Simulation summary

transition-state theory on PBEsol with r2SCAN+rVV10's prefactor predicts that a hydrogen adatom on ruthenium (0001) (remark: the same calculation in r2SCAN+rVV10 missed its lab check on barriers; only a scale, as the barrier is under 3 kT) has a k_hop per path along the easiest direction (T = 400 °C) of 1.2e+12 s⁻¹.